NiSi2 (Fm-3m) / PBE / bulk modulus 143 GPa
C2 Si1 Zr1 (R3m, rhombohedral) / r2SCAN / theoretical band gap 1.3 eV